elementary step Ir(C2H4)(CO)3* + * → Ir(CO)3* + C2H4* on Ir(111)
functional: RPBE//rev-vdW-DF2
remark: a ligand is bound by another atom than usual; an earlier saddle may be higher
reaction barrier measured from the adsorbed reactant: 1.09 eV